Simulation summary

At the GGA-PBEsol level, LaPtSbO6 in P-31m shows a volume per atom of 14.0 Å^3/atom.